DFT results

As5 Cr3 Eu1 Ti1 in P63/mmc, no. 194 by r²SCAN => volume 18.6 Å³ per atom